Relaxed structures from a DFT study of P on Si's site at the threading edge (a-type) dislocation in SiC (P63mc)

They can include metastable forms and reference structures, such as a clean host or a free molecule. Learned potentials proposed many of the starting structures, and made any amorphous part.

The defect in the perfect supercell (C240PSi239, charge -1), relaxed in r2SCAN:
480
Lattice="15.3883 -15.992 0 15.3883 15.992 0 0 0 10.0766" pbc="T T T"
Si 13.859 -13.314 0.009
Si 16.919 -13.317 0.007
Si 15.388 -10.652 -0.001
Si 7.696 -7.996 -0.001
Si 10.773 -7.996 -0.001
Si 6.157 -5.33 -0.001
Si 24.624 -5.329 -0.001
Si 4.623 -2.669 0
Si 23.086 -2.665 0
Si 26.159 -2.667 0.002
Si 3.082 -0.01 0.007
Si 21.549 0.002 -0.001
Si 24.63 0.001 0
Si 27.698 -0.008 0.009
Si 20.008 2.666 -0.001
Si 23.087 2.667 0
Si 26.166 2.667 0.001
Si 18.468 5.333 -0.001
Si 21.547 5.333 -0.001
Si 24.624 5.333 -0.001
Si 13.853 7.998 -0.001
Si 16.93 7.997 -0.001
Si 20.006 7.998 -0.001
Si 12.316 10.668 -0.001
Si 15.392 10.666 0.001
Si 18.469 10.666 -0.001
Si 13.841 13.33 0.01
Si 16.942 13.329 0.009
C 0.002 0.001 1.822
C 13.849 -13.323 1.887
C 16.927 -13.325 1.886
C 12.313 -10.659 1.887
C 15.389 -10.659 1.887
C 18.465 -10.662 1.885
C 7.695 -7.995 1.887
C 10.772 -7.994 1.887
C 13.849 -7.994 1.887
C 16.927 -7.995 1.886
C 20.005 -7.996 1.886
C 6.157 -5.33 1.887
C 9.234 -5.329 1.886
C 12.311 -5.329 1.886
C 15.389 -5.329 1.886
C 18.468 -5.33 1.886
C 21.546 -5.33 1.887
C 24.625 -5.33 1.887
C 4.617 -2.665 1.887
C 7.694 -2.664 1.886
C 10.771 -2.664 1.886
C 13.85 -2.664 1.886
C 16.928 -2.664 1.887
C 20.007 -2.664 1.887
C 23.085 -2.664 1.888
C 26.163 -2.664 1.888
C 3.079 0.001 1.885
C 6.153 0.001 1.885
C 9.232 0.001 1.886
C 12.311 0.001 1.886
C 15.39 0.001 1.886
C 18.469 0.001 1.887
C 21.548 0.001 1.887
C 24.627 0.003 1.888
C 27.702 0.003 1.887
C 4.615 2.666 1.885
C 7.693 2.666 1.885
C 10.771 2.666 1.886
C 13.85 2.666 1.886
C 16.929 2.666 1.887
C 20.007 2.666 1.887
C 23.085 2.667 1.887
C 26.162 2.668 1.888
C 6.155 5.331 1.886
C 9.234 5.332 1.886
C 12.312 5.331 1.887
C 15.391 5.331 1.887
C 18.468 5.331 1.887
C 21.546 5.332 1.887
C 24.623 5.332 1.887
C 7.695 7.996 1.886
C 10.774 7.997 1.887
C 13.852 7.996 1.887
C 16.929 7.996 1.887
C 20.006 7.997 1.887
C 12.316 10.663 1.888
C 15.392 10.661 1.887
C 18.468 10.662 1.887
C 13.852 13.327 1.887
C 16.929 13.325 1.887
Si 15.385 -14.196 2.505
Si 13.85 -11.544 2.519
Si 16.925 -11.545 2.519
Si 9.233 -8.883 2.515
Si 12.309 -8.882 2.516
Si 15.387 -8.881 2.515
Si 18.465 -8.883 2.515
Si 21.544 -8.884 2.515
Si 7.694 -6.219 2.517
Si 10.772 -6.218 2.516
Si 13.849 -6.217 2.517
Si 16.927 -6.218 2.517
Si 20.005 -6.219 2.517
Si 23.084 -6.22 2.517
Si 6.157 -3.555 2.515
Si 9.232 -3.553 2.516
Si 12.31 -3.553 2.515
Si 15.388 -3.553 2.516
Si 18.467 -3.553 2.516
Si 21.545 -3.553 2.517
Si 24.622 -3.554 2.517
Si 1.554 -0.901 2.507
Si 4.618 -0.892 2.519
Si 7.694 -0.889 2.515
Si 10.771 -0.888 2.516
Si 13.85 -0.888 2.516
Si 16.928 -0.888 2.517
Si 20.007 -0.888 2.517
Si 23.085 -0.888 2.518
Si 26.159 -0.891 2.52
Si 29.223 -0.898 2.512
Si 3.08 1.779 2.513
Si 6.155 1.777 2.515
Si 9.232 1.777 2.515
Si 12.31 1.778 2.516
Si 15.389 1.777 2.516
Si 18.467 1.778 2.517
Si 21.546 1.778 2.516
Si 24.621 1.78 2.517
Si 27.696 1.781 2.515
Si 4.616 4.442 2.516
Si 7.694 4.442 2.517
Si 10.773 4.442 2.517
Si 13.851 4.442 2.517
Si 16.929 4.442 2.517
Si 20.006 4.443 2.518
Si 23.084 4.443 2.517
Si 26.16 4.445 2.518
Si 9.234 7.109 2.516
Si 12.312 7.108 2.516
Si 15.39 7.108 2.516
Si 18.468 7.107 2.516
Si 21.544 7.108 2.517
Si 10.774 9.772 2.518
Si 13.852 9.77 2.518
Si 16.929 9.77 2.518
Si 20.007 9.771 2.516
Si 12.308 12.438 2.519
Si 15.39 12.434 2.514
Si 18.47 12.436 2.518
C 15.383 -14.227 4.397
C 13.845 -11.555 4.413
C 16.922 -11.555 4.413
C 9.23 -8.887 4.412
C 12.308 -8.888 4.412
C 15.385 -8.888 4.411
C 18.463 -8.888 4.411
C 21.541 -8.887 4.411
C 7.691 -6.221 4.412
C 10.769 -6.221 4.412
C 13.847 -6.221 4.412
C 16.925 -6.221 4.412
C 20.003 -6.222 4.412
C 23.081 -6.221 4.412
C 6.151 -3.556 4.411
C 9.229 -3.556 4.412
C 12.308 -3.555 4.411
C 15.386 -3.555 4.412
C 18.465 -3.556 4.412
C 21.543 -3.556 4.412
C 24.62 -3.556 4.413
C 1.527 -0.889 4.398
C 4.61 -0.891 4.413
C 7.689 -0.89 4.411
C 10.768 -0.89 4.411
C 13.847 -0.89 4.412
C 16.926 -0.89 4.412
C 20.004 -0.89 4.412
C 23.082 -0.89 4.413
C 26.159 -0.891 4.414
C 29.238 -0.89 4.401
C 3.072 1.773 4.409
C 6.151 1.774 4.41
C 9.229 1.775 4.411
C 12.308 1.775 4.412
C 15.387 1.775 4.412
C 18.465 1.775 4.412
C 21.543 1.775 4.412
C 24.619 1.774 4.412
C 27.695 1.773 4.41
C 4.613 4.44 4.41
C 7.691 4.44 4.411
C 10.77 4.441 4.412
C 13.848 4.44 4.412
C 16.925 4.44 4.412
C 20.003 4.44 4.412
C 23.08 4.441 4.412
C 26.157 4.44 4.412
C 9.232 7.106 4.412
C 12.309 7.105 4.412
C 15.386 7.105 4.412
C 18.464 7.105 4.412
C 21.541 7.106 4.412
C 10.771 9.771 4.413
C 13.847 9.77 4.412
C 16.924 9.77 4.412
C 20.001 9.771 4.412
C 12.309 12.436 4.414
C 15.384 12.434 4.41
C 18.46 12.436 4.413
Si 13.845 -13.33 5.032
Si 16.923 -13.33 5.031
Si 12.306 -10.663 5.037
Si 15.385 -10.664 5.036
Si 18.464 -10.664 5.035
Si 10.769 -7.997 5.036
Si 13.847 -7.997 5.036
Si 16.925 -7.997 5.035
Si 20.003 -7.998 5.035
Si 6.153 -5.333 5.036
Si 9.23 -5.333 5.036
Si 12.308 -5.332 5.036
Si 15.386 -5.332 5.036
Si 18.464 -5.333 5.036
Si 21.543 -5.333 5.036
Si 24.62 -5.333 5.036
Si 4.613 -2.668 5.036
Si 7.691 -2.667 5.035
Si 10.769 -2.666 5.035
Si 13.848 -2.666 5.035
Si 16.926 -2.666 5.036
Si 20.004 -2.666 5.036
Si 23.081 -2.667 5.037
Si 26.159 -2.667 5.038
Si 3.073 -0.003 5.03
Si 6.152 -0.002 5.035
Si 9.23 -0.002 5.035
Si 12.308 -0.002 5.035
Si 15.387 -0.002 5.036
Si 18.465 -0.001 5.036
Si 21.543 -0.002 5.037
Si 24.619 -0.001 5.037
Si 27.696 -0.002 5.033
Si 4.615 2.665 5.033
Si 7.692 2.664 5.035
Si 10.77 2.664 5.035
Si 13.848 2.664 5.036
Si 16.926 2.664 5.036
Si 20.004 2.664 5.036
Si 23.081 2.665 5.036
Si 26.155 2.666 5.035
Si 6.154 5.328 5.035
Si 9.232 5.329 5.035
Si 12.309 5.328 5.035
Si 15.387 5.328 5.036
Si 18.465 5.328 5.036
Si 21.542 5.329 5.036
Si 24.618 5.329 5.036
Si 7.693 7.995 5.035
Si 10.771 7.994 5.036
Si 13.849 7.993 5.036
Si 16.925 7.993 5.036
Si 20.003 7.994 5.036
Si 23.08 7.995 5.036
Si 12.31 10.657 5.037
Si 15.386 10.655 5.035
Si 18.463 10.657 5.036
Si 13.848 13.324 5.033
Si 16.922 13.324 5.032
Si 15.383 15.987 5.023
C 13.853 -13.332 6.927
C 16.924 -13.332 6.925
C 12.312 -10.663 6.925
C 15.388 -10.661 6.924
C 18.464 -10.664 6.924
C 7.695 -7.997 6.925
C 10.773 -7.997 6.925
C 13.85 -7.996 6.924
C 16.927 -7.997 6.924
C 20.005 -7.998 6.924
C 6.155 -5.331 6.924
C 9.233 -5.331 6.924
C 12.31 -5.33 6.924
C 15.388 -5.33 6.924
C 18.467 -5.331 6.924
C 21.545 -5.331 6.925
C 24.623 -5.33 6.925
C 4.616 -2.667 6.924
C 7.693 -2.666 6.924
C 10.771 -2.665 6.924
C 13.849 -2.665 6.924
C 16.928 -2.665 6.924
C 20.007 -2.666 6.925
C 23.085 -2.665 6.925
C 26.163 -2.665 6.926
C 0 0 6.913
C 3.071 0 6.925
C 6.151 0 6.923
C 9.23 0 6.924
C 12.31 0 6.924
C 15.389 0 6.925
C 18.468 0 6.925
C 21.547 0 6.925
C 24.626 0.001 6.926
C 27.706 0.001 6.928
C 4.615 2.664 6.921
C 7.693 2.665 6.923
C 10.771 2.665 6.924
C 13.85 2.665 6.924
C 16.928 2.665 6.925
C 20.007 2.665 6.925
C 23.085 2.665 6.925
C 26.163 2.665 6.924
C 6.154 5.33 6.923
C 9.233 5.331 6.924
C 12.311 5.331 6.924
C 15.389 5.33 6.925
C 18.467 5.33 6.925
C 21.545 5.331 6.925
C 24.622 5.331 6.925
C 7.695 7.996 6.924
C 10.774 7.996 6.925
C 13.851 7.996 6.925
C 16.928 7.995 6.925
C 20.005 7.996 6.925
C 12.314 10.663 6.926
C 15.39 10.662 6.924
C 18.465 10.662 6.925
C 13.855 13.331 6.928
C 16.925 13.331 6.927
Si 1.532 0.886 7.54
Si 29.246 0.886 7.542
Si 15.39 14.222 7.541
Si 12.311 -12.439 7.554
Si 15.388 -12.435 7.553
Si 18.466 -12.441 7.551
Si 10.772 -9.772 7.557
Si 13.849 -9.77 7.556
Si 16.927 -9.771 7.556
Si 20.005 -9.773 7.555
Si 9.233 -7.108 7.556
Si 12.31 -7.107 7.556
Si 15.388 -7.107 7.555
Si 18.466 -7.108 7.555
Si 21.544 -7.109 7.556
Si 4.618 -4.443 7.557
Si 7.694 -4.442 7.556
Si 10.772 -4.441 7.556
Si 13.849 -4.441 7.556
Si 16.928 -4.441 7.556
Si 20.006 -4.442 7.556
Si 23.085 -4.442 7.557
Si 26.162 -4.442 7.558
Si 3.081 -1.779 7.553
Si 6.156 -1.778 7.555
Si 9.232 -1.777 7.555
Si 12.31 -1.777 7.555
Si 15.389 -1.777 7.556
Si 18.467 -1.777 7.556
Si 21.546 -1.777 7.556
Si 24.623 -1.777 7.557
Si 27.699 -1.778 7.554
Si 4.614 0.891 7.552
Si 7.692 0.889 7.555
Si 10.771 0.889 7.556
Si 13.85 0.889 7.556
Si 16.928 0.889 7.557
Si 20.007 0.889 7.557
Si 23.085 0.89 7.558
Si 26.164 0.892 7.555
Si 6.155 3.553 7.554
Si 9.233 3.553 7.555
Si 12.311 3.553 7.555
Si 15.389 3.553 7.556
Si 18.467 3.553 7.556
Si 21.545 3.554 7.557
Si 24.622 3.555 7.556
Si 7.694 6.22 7.556
Si 10.773 6.22 7.556
Si 13.851 6.219 7.557
Si 16.929 6.219 7.557
Si 20.006 6.22 7.557
Si 23.084 6.22 7.557
Si 9.234 8.884 7.556
Si 12.313 8.884 7.556
Si 15.39 8.883 7.556
Si 18.467 8.883 7.556
Si 21.544 8.883 7.556
Si 13.854 11.551 7.555
Si 16.927 11.55 7.555
C 12.321 -12.446 9.448
C 15.39 -12.434 9.449
C 18.458 -12.449 9.446
C 13.851 -9.771 9.45
C 16.928 -9.772 9.449
C 20.003 -9.777 9.449
C 15.389 -7.106 9.45
C 18.467 -7.107 9.45
C 21.544 -7.107 9.45
C 4.618 -4.441 9.45
C 7.695 -4.441 9.45
C 10.772 -4.441 9.45
C 13.85 -4.441 9.45
C 3.08 -1.776 9.449
C 6.154 -1.775 9.449
C 9.232 -1.775 9.449
C 12.311 -1.775 9.45
C 4.602 0.889 9.446
C 7.688 0.89 9.449
C 10.77 0.889 9.449
C 26.18 0.891 9.449
C 6.151 3.553 9.449
C 9.232 3.556 9.45
C 7.694 6.219 9.45
C 13.861 11.565 9.449
C 16.924 11.563 9.448
C 10.776 -9.775 9.451
C 9.235 -7.107 9.45
C 12.312 -7.106 9.45
C 16.929 -4.441 9.45
C 20.008 -4.441 9.45
C 23.086 -4.441 9.451
C 26.165 -4.44 9.451
C 15.39 -1.776 9.45
C 18.469 -1.775 9.451
C 21.548 -1.775 9.451
C 24.627 -1.774 9.451
C 27.704 -1.774 9.452
C 1.488 0.86 9.466
C 13.85 0.889 9.45
C 16.93 0.889 9.45
C 20.01 0.889 9.451
C 23.092 0.89 9.451
C 29.296 0.862 9.47
C 12.311 3.555 9.45
C 15.39 3.555 9.451
C 18.469 3.555 9.451
C 21.548 3.555 9.451
C 24.628 3.554 9.451
C 10.774 6.222 9.45
C 13.852 6.221 9.45
C 16.929 6.221 9.451
C 20.007 6.221 9.451
C 23.085 6.22 9.451
C 9.235 8.886 9.451
C 12.316 8.892 9.451
C 15.391 8.89 9.451
C 18.466 8.89 9.451
C 21.545 8.886 9.45
C 15.393 14.28 9.47
Si 12.316 -10.66 10.075
Si 18.463 -10.661 10.074
Si 13.85 -7.993 10.075
Si 16.927 -7.994 10.075
Si 20.005 -7.997 10.075
Si 9.235 -5.33 10.075
Si 12.311 -5.328 10.075
Si 15.389 -5.328 10.074
Si 18.468 -5.329 10.074
Si 21.546 -5.33 10.075
Si 7.694 -2.665 10.075
Si 10.772 -2.664 10.074
Si 13.85 -2.664 10.075
Si 16.929 -2.664 10.075
Si 20.007 -2.664 10.075
P 0.005 0.005 10.073
Si 6.152 0 10.074
Si 9.231 0.002 10.074
Si 12.311 0.001 10.074
Si 15.39 0.002 10.075
Si 18.47 0.001 10.075
Si 4.613 2.664 10.075
Si 7.693 2.666 10.074
Si 10.771 2.666 10.074
Si 13.851 2.666 10.075
Si 16.929 2.666 10.075
Si 6.155 5.331 10.074
Si 9.234 5.333 10.074
Si 12.313 5.333 10.075
Si 15.391 5.332 10.075
Si 7.695 7.996 10.075
Si 10.775 7.998 10.075

The defect in the perfect supercell (C240PSi239, charge -1), relaxed in r2SCAN:
480
Lattice="15.3883 -15.992 0 15.3883 15.992 0 0 0 10.0766" pbc="T T T"
Si 13.843 -13.321 0.003
Si 12.308 -10.657 -0.001
Si 15.386 -10.653 0
Si 18.465 -10.652 0
Si 13.848 -7.993 -0.001
Si 16.926 -7.991 0
Si 20.003 -7.992 -0.001
Si 20.004 -2.664 -0.001
Si 23.081 -2.665 -0.001
Si 26.158 -2.665 -0.001
Si 24.62 0.001 -0.001
Si 27.693 0 0
Si 4.617 2.672 0.001
Si 26.157 2.667 -0.001
Si 13.843 13.325 0
Si 16.923 13.323 0
C 13.85 -13.325 1.888
C 16.928 -13.334 1.873
C 12.312 -10.661 1.888
C 15.391 -10.663 1.889
C 18.466 -10.662 1.888
C 7.694 -7.995 1.887
C 10.772 -7.995 1.888
C 13.851 -7.996 1.889
C 16.928 -7.996 1.889
C 20.005 -7.996 1.888
C 6.154 -5.329 1.886
C 9.232 -5.33 1.887
C 12.311 -5.331 1.887
C 15.389 -5.33 1.888
C 18.467 -5.33 1.888
C 21.545 -5.33 1.888
C 24.623 -5.33 1.888
C 4.613 -2.663 1.886
C 7.691 -2.664 1.886
C 10.77 -2.665 1.887
C 13.849 -2.665 1.887
C 16.927 -2.665 1.888
C 20.006 -2.665 1.888
C 23.084 -2.665 1.888
C 26.162 -2.665 1.889
C 0.008 0.004 1.873
C 3.071 0.004 1.871
C 6.152 0.002 1.886
C 9.23 0.001 1.886
C 12.309 0 1.886
C 15.388 0 1.887
C 18.467 0 1.888
C 21.546 0 1.888
C 24.625 0 1.888
C 27.704 0.001 1.889
C 4.617 2.667 1.886
C 7.693 2.667 1.886
C 10.771 2.665 1.886
C 13.849 2.665 1.887
C 16.927 2.665 1.887
C 20.006 2.665 1.887
C 23.084 2.665 1.888
C 26.162 2.666 1.888
C 6.156 5.332 1.886
C 9.233 5.331 1.886
C 12.311 5.33 1.886
C 15.389 5.33 1.887
C 18.467 5.33 1.887
C 21.545 5.33 1.887
C 24.623 5.331 1.887
C 7.695 7.997 1.887
C 10.772 7.996 1.887
C 13.849 7.995 1.887
C 16.927 7.995 1.886
C 20.004 7.996 1.886
C 12.313 10.662 1.887
C 15.389 10.66 1.886
C 18.466 10.66 1.886
C 13.852 13.328 1.889
C 16.926 13.325 1.885
Si 15.387 -14.215 2.51
Si 16.929 -11.551 2.517
Si 13.85 -11.547 2.521
Si 9.233 -8.884 2.519
Si 12.311 -8.883 2.52
Si 15.39 -8.883 2.521
Si 18.467 -8.883 2.521
Si 21.545 -8.883 2.52
Si 7.694 -6.219 2.518
Si 10.771 -6.218 2.519
Si 13.85 -6.218 2.52
Si 16.928 -6.218 2.521
Si 20.006 -6.218 2.52
Si 23.084 -6.218 2.52
Si 6.154 -3.554 2.518
Si 9.232 -3.554 2.518
Si 12.31 -3.554 2.519
Si 15.389 -3.554 2.52
Si 18.467 -3.554 2.52
Si 21.545 -3.554 2.52
Si 24.623 -3.554 2.521
Si 1.54 -0.893 2.509
Si 4.614 -0.887 2.514
Si 7.693 -0.888 2.518
Si 10.771 -0.888 2.518
Si 13.849 -0.888 2.519
Si 16.928 -0.888 2.519
Si 20.006 -0.888 2.52
Si 23.085 -0.889 2.521
Si 26.162 -0.89 2.521
Si 29.242 -0.888 2.517
Si 3.081 1.778 2.509
Si 6.158 1.778 2.518
Si 9.233 1.777 2.518
Si 12.31 1.776 2.518
Si 15.388 1.776 2.519
Si 18.466 1.776 2.519
Si 21.545 1.776 2.52
Si 24.622 1.776 2.52
Si 27.698 1.777 2.52
Si 4.619 4.445 2.519
Si 7.696 4.444 2.519
Si 10.772 4.442 2.519
Si 13.849 4.441 2.519
Si 16.927 4.441 2.519
Si 20.006 4.442 2.519
Si 23.083 4.442 2.52
Si 26.161 4.443 2.52
Si 9.234 7.108 2.519
Si 12.311 7.107 2.519
Si 15.388 7.106 2.518
Si 18.466 7.106 2.518
Si 21.544 7.107 2.518
Si 10.773 9.773 2.52
Si 13.85 9.771 2.519
Si 16.927 9.77 2.518
Si 20.005 9.771 2.518
Si 12.311 12.437 2.521
Si 15.388 12.434 2.519
Si 18.466 12.434 2.518
C 15.392 -14.221 4.408
C 13.852 -11.552 4.413
C 16.93 -11.562 4.419
C 9.234 -8.886 4.414
C 12.313 -8.887 4.414
C 15.392 -8.891 4.416
C 18.468 -8.89 4.416
C 21.546 -8.887 4.414
C 7.693 -6.219 4.412
C 10.772 -6.22 4.413
C 13.851 -6.222 4.414
C 16.929 -6.222 4.414
C 20.007 -6.221 4.414
C 23.085 -6.22 4.414
C 6.152 -3.554 4.412
C 9.231 -3.555 4.413
C 12.31 -3.556 4.413
C 15.389 -3.556 4.414
C 18.468 -3.556 4.415
C 21.547 -3.556 4.415
C 24.626 -3.555 4.415
C 1.541 -0.893 4.404
C 4.609 -0.885 4.415
C 7.69 -0.889 4.412
C 10.77 -0.89 4.412
C 13.849 -0.89 4.413
C 16.928 -0.89 4.413
C 20.008 -0.89 4.414
C 23.087 -0.89 4.414
C 26.167 -0.89 4.415
C 29.25 -0.886 4.419
C 3.08 1.772 4.406
C 6.156 1.775 4.411
C 9.232 1.774 4.412
C 12.31 1.774 4.413
C 15.389 1.775 4.413
C 18.468 1.775 4.413
C 21.547 1.775 4.414
C 24.625 1.774 4.414
C 27.703 1.774 4.414
C 4.619 4.44 4.412
C 7.695 4.441 4.412
C 10.772 4.44 4.412
C 13.85 4.44 4.412
C 16.928 4.44 4.412
C 20.006 4.44 4.413
C 23.085 4.441 4.413
C 26.163 4.441 4.414
C 9.235 7.106 4.413
C 12.312 7.105 4.413
C 15.389 7.104 4.413
C 18.467 7.105 4.412
C 21.545 7.105 4.413
C 10.775 9.772 4.413
C 13.851 9.77 4.412
C 16.928 9.77 4.411
C 20.005 9.771 4.411
C 12.316 12.437 4.415
C 15.391 12.433 4.412
C 18.466 12.434 4.411
Si 13.85 -13.325 5.036
Si 16.931 -13.337 5.023
Si 12.312 -10.664 5.039
Si 15.39 -10.668 5.038
Si 18.47 -10.667 5.038
Si 7.694 -7.996 5.038
Si 10.773 -7.996 5.039
Si 13.852 -7.998 5.039
Si 16.93 -7.997 5.04
Si 20.007 -7.997 5.039
Si 6.154 -5.333 5.036
Si 9.232 -5.333 5.037
Si 12.311 -5.334 5.038
Si 15.39 -5.334 5.039
Si 18.468 -5.333 5.039
Si 21.546 -5.333 5.039
Si 24.624 -5.333 5.039
Si 4.613 -2.664 5.036
Si 7.691 -2.665 5.037
Si 10.771 -2.666 5.037
Si 13.85 -2.666 5.038
Si 16.929 -2.666 5.039
Si 20.008 -2.666 5.039
Si 23.086 -2.666 5.04
Si 26.165 -2.666 5.04
Si 0.013 -0.003 5.022
Si 3.069 -0.001 5.019
Si 6.153 -0.001 5.035
Si 9.231 -0.002 5.036
Si 12.31 -0.002 5.037
Si 15.389 -0.002 5.038
Si 18.468 -0.002 5.038
Si 21.547 -0.002 5.039
Si 24.626 -0.003 5.039
Si 27.704 -0.003 5.038
Si 4.621 2.668 5.034
Si 7.696 2.666 5.037
Si 10.772 2.665 5.037
Si 13.85 2.664 5.037
Si 16.928 2.664 5.038
Si 20.007 2.664 5.038
Si 23.085 2.665 5.039
Si 26.162 2.666 5.039
Si 6.159 5.329 5.038
Si 9.235 5.329 5.038
Si 12.311 5.328 5.037
Si 15.389 5.327 5.037
Si 18.467 5.328 5.037
Si 21.545 5.328 5.038
Si 24.622 5.329 5.038
Si 7.696 7.996 5.039
Si 10.774 7.995 5.039
Si 13.85 7.994 5.038
Si 16.928 7.994 5.038
Si 20.005 7.995 5.037
Si 12.313 10.658 5.038
Si 15.389 10.655 5.037
Si 18.466 10.655 5.036
Si 13.855 13.325 5.039
Si 16.928 13.321 5.035
C 16.932 -13.384 6.942
C 13.852 -13.328 6.924
C 12.315 -10.662 6.927
C 15.4 -10.674 6.927
C 18.462 -10.671 6.926
C 7.694 -7.995 6.926
C 10.773 -7.997 6.926
C 13.854 -8.001 6.926
C 16.93 -7.999 6.927
C 20.006 -7.999 6.926
C 6.151 -5.326 6.925
C 9.231 -5.33 6.926
C 12.312 -5.332 6.926
C 15.39 -5.332 6.927
C 18.468 -5.331 6.927
C 21.546 -5.331 6.927
C 24.625 -5.331 6.927
C 4.608 -2.653 6.923
C 7.689 -2.664 6.925
C 10.77 -2.666 6.925
C 13.849 -2.667 6.926
C 16.929 -2.666 6.926
C 20.008 -2.666 6.927
C 23.087 -2.666 6.927
C 26.166 -2.666 6.927
C 0.055 0.026 6.943
C 3.024 0.03 6.94
C 6.137 0.001 6.923
C 9.225 0 6.925
C 12.307 -0.001 6.925
C 15.388 -0.001 6.926
C 18.468 -0.001 6.926
C 21.549 -0.001 6.927
C 24.631 -0.001 6.927
C 27.719 -0.002 6.926
C 4.62 2.666 6.922
C 7.693 2.665 6.924
C 10.771 2.664 6.925
C 13.849 2.663 6.925
C 16.928 2.664 6.926
C 20.007 2.664 6.926
C 23.086 2.664 6.926
C 26.164 2.663 6.926
C 6.156 5.331 6.926
C 9.233 5.33 6.926
C 12.31 5.329 6.925
C 15.388 5.329 6.925
C 18.467 5.329 6.926
C 21.545 5.33 6.926
C 24.624 5.33 6.926
C 7.696 7.996 6.926
C 10.773 7.995 6.926
C 13.85 7.993 6.926
C 16.927 7.994 6.925
C 20.005 7.995 6.925
C 12.315 10.662 6.926
C 15.389 10.659 6.925
C 18.465 10.66 6.924
C 13.858 13.334 6.926
C 16.927 13.321 6.922
Si 12.308 -12.438 7.554
Si 15.376 -12.445 7.56
Si 18.483 -12.441 7.558
Si 10.773 -9.771 7.557
Si 13.853 -9.774 7.559
Si 16.93 -9.771 7.559
Si 20.006 -9.772 7.558
Si 9.233 -7.108 7.554
Si 12.312 -7.111 7.555
Si 15.391 -7.11 7.555
Si 18.468 -7.109 7.555
Si 21.545 -7.109 7.554
Si 4.611 -4.437 7.556
Si 7.691 -4.439 7.556
Si 10.771 -4.442 7.557
Si 13.85 -4.442 7.557
Si 16.929 -4.442 7.557
Si 20.007 -4.441 7.557
Si 23.085 -4.442 7.557
Si 26.163 -4.442 7.557
Si 3.063 -1.791 7.557
Si 6.151 -1.777 7.553
Si 9.23 -1.778 7.554
Si 12.309 -1.778 7.554
Si 15.388 -1.778 7.555
Si 18.468 -1.778 7.555
Si 21.546 -1.778 7.556
Si 24.625 -1.779 7.555
Si 27.702 -1.78 7.555
P 1.537 0.898 7.554
Si 4.616 0.908 7.563
Si 7.686 0.892 7.556
Si 10.768 0.889 7.556
Si 13.848 0.888 7.556
Si 16.928 0.888 7.556
Si 20.007 0.888 7.557
Si 23.087 0.889 7.557
Si 26.168 0.89 7.558
Si 29.238 0.905 7.566
Si 6.16 3.556 7.553
Si 9.233 3.553 7.553
Si 12.309 3.552 7.554
Si 15.388 3.552 7.554
Si 18.466 3.552 7.555
Si 21.545 3.552 7.555
Si 24.622 3.553 7.555
Si 7.695 6.222 7.556
Si 10.772 6.22 7.556
Si 13.849 6.218 7.556
Si 16.927 6.218 7.556
Si 20.005 6.219 7.556
Si 23.083 6.221 7.557
Si 9.234 8.884 7.555
Si 12.312 8.883 7.554
Si 15.387 8.88 7.553
Si 18.465 8.881 7.553
Si 21.542 8.885 7.553
Si 16.926 11.544 7.556
Si 13.852 11.551 7.557
Si 15.398 14.198 7.558
C 15.382 -12.433 9.449
C 18.463 -12.433 9.448
C 3.07 -1.774 9.447
C 6.149 -1.773 9.449
C 9.228 -1.775 9.45
C 1.532 0.895 9.386
C 4.611 0.895 9.449
C 7.688 0.891 9.45
C 6.15 3.558 9.449
C 9.229 3.556 9.45
C 15.385 8.886 9.45
C 18.463 8.887 9.449
C 21.54 8.887 9.45
C 16.923 11.552 9.45
C 15.385 14.218 9.448
C 12.309 -12.435 9.451
C 10.77 -9.771 9.452
C 13.848 -9.771 9.453
C 16.924 -9.77 9.453
C 20.001 -9.77 9.452
C 9.23 -7.105 9.45
C 12.309 -7.106 9.451
C 15.386 -7.105 9.451
C 18.464 -7.105 9.451
C 21.541 -7.105 9.451
C 4.612 -4.438 9.45
C 7.69 -4.44 9.45
C 10.769 -4.441 9.451
C 13.847 -4.441 9.452
C 16.925 -4.441 9.452
C 20.003 -4.441 9.452
C 23.081 -4.441 9.452
C 26.159 -4.44 9.452
C 12.307 -1.776 9.45
C 15.386 -1.776 9.451
C 18.465 -1.776 9.451
C 21.543 -1.775 9.452
C 24.621 -1.775 9.452
C 27.698 -1.774 9.451
C 10.767 0.89 9.45
C 13.846 0.889 9.451
C 16.925 0.889 9.451
C 20.004 0.889 9.452
C 23.083 0.89 9.452
C 26.16 0.891 9.453
C 29.233 0.894 9.452
C 12.307 3.555 9.45
C 15.386 3.554 9.45
C 18.464 3.555 9.451
C 21.543 3.555 9.451
C 24.62 3.556 9.451
C 7.691 6.221 9.451
C 10.769 6.221 9.451
C 13.847 6.22 9.451
C 16.925 6.22 9.451
C 20.003 6.22 9.451
C 23.081 6.221 9.451
C 9.231 8.887 9.451
C 12.308 8.887 9.45
C 13.847 11.553 9.451
Si 16.923 -13.306 10.064
Si 7.692 -7.994 10.074
Si 10.77 -7.994 10.075
Si 23.081 -7.994 10.075
Si 6.153 -5.329 10.074
Si 9.231 -5.329 10.074
Si 12.309 -5.329 10.075
Si 15.387 -5.328 10.075
Si 18.465 -5.328 10.075
Si 21.543 -5.329 10.075
Si 24.62 -5.329 10.075
Si 4.615 -2.665 10.074
Si 7.691 -2.664 10.074
Si 10.769 -2.664 10.074
Si 13.847 -2.664 10.075
Si 16.926 -2.664 10.075
Si 3.088 -0.004 10.063
Si 6.155 0.002 10.074
Si 9.23 0.002 10.074
Si 12.308 0.001 10.074
Si 15.386 0.001 10.075
Si 18.465 0.001 10.075
Si 21.543 0.001 10.075
Si 30.758 -0.004 10.064
Si 7.692 2.668 10.074
Si 10.769 2.667 10.074
Si 13.847 2.666 10.074
Si 16.925 2.666 10.075
Si 20.004 2.666 10.075
Si 23.081 2.666 10.075
Si 6.154 5.335 10.075
Si 9.231 5.333 10.074
Si 12.308 5.332 10.074
Si 15.386 5.331 10.074
Si 18.464 5.331 10.074
Si 21.542 5.332 10.075
Si 24.62 5.333 10.075
Si 10.77 7.997 10.075
Si 13.847 7.996 10.074
Si 16.924 7.996 10.074
Si 20.002 7.997 10.074
Si 12.308 10.662 10.075
Si 15.385 10.661 10.075
Si 18.463 10.662 10.074
